DFT results

elementary step cyclo[CH2CH2CHCHCH]* → CpH* + H* over Ir(111); r2SCAN+rVV10//rev-vdW-DF2 (remark: the same calculation in rev-vdW-DF2 missed its lab check); reaction barrier measured from the adsorbed reactant 0.22 eV
gas-phase reaction Al(hfac)Cl2 → AlCl2 + hfac, hfac: hexafluoroacetylacetonate; a collision-limit estimate on PBE0-D3(BJ) with Lindemann falloff (remark: not checked against measurements); log10 of the upper-bound first-order rate constant (s⁻¹) at 300 °C under 100 Pa of N2 -29.5
gaseous SbClBr2, name: dibromochloroantimony; ωB97X-D3(BJ); vibrational zero-point energy 0.077 eV
gas-phase dissociation Fe(acac)2 → Fe(acac) + acac, acac: acetylacetonato; B2GP-PLYP-D3(BJ)//ωB97X-D3(BJ) (remark: not checked against measurements; a ground state's spin is unsure); BDE at 0 K 4.95 eV
amorphous Si3N4 with 4.3 NH2 and 4.3 NH per nm², reaction [C5H7O2]* + Mo(cht)(CO)3 → [C5H7O2]Mo(cht)(CO)2* + CO (Mo(cht)(CO)3 = tricarbonyl(cycloheptatriene)molybdenum) at a full inhibitor layer of acetylacetone (enol) (bound by Hacac + NH2* → C5H7O2* + NH3; 3.4 per nm²), 1.16 nm² cell; rev-vdW-DF2//r2SCAN+rVV10 (remark: not checked against measurements; an unconfirmed saddle; its edge-sharing tetrahedra may be unusually reactive; one patch of a glass that a learned potential made; the slab has a lower form); apparent barrier (transition state vs. separated reactants) 0.80 eV; activation barrier from the adsorbed state 1.37 eV
Cu(111) (clean surface), C atom (bonded to 2 H and 2 C) of intact adsorbed Si(nPr)(OMe)3, coverage 0.67 per nm²; r2SCAN ΔSCF on r2SCAN+rVV10 geometries (remark: its lab check passed, but had no case like this); C 1s core-electron binding energy (CEBE) from EF on a scale anchored to one measured line 284.95 eV
Sb4 cluster adsorbed on clean alpha-Al2O3(0001), lowest heaped or upright form; r2SCAN+rVV10; shortest Sb-Sb distance in the cluster 2.81 Å; d_min(Al_surf) 3.04 Å; net Bader charge of the cluster 0.09 e; net spin magnetisation of the cluster by Hirshfeld partitioning 0.0 Bohr magnetons; energy to detach the cluster from the support with its shape held frozen (positive if bound) 1.07 eV
monoclinic hafnium dioxide [#14], Nb–vacancy complex (Nb_Hf–V_O), on the O site with 4 Hf neighbours at a mean 2.20 Å, net spin 1 μB at charge -2 and 2 μB at charge -3, in a metastable form at charge -3; r2SCAN meta-GGA (remark: one charge would lose its carrier to a band; the host also self-traps holes; such energies were too low in their lab check); photon energy of vertical emission on hole capture at charge -3, if radiative 4.10 eV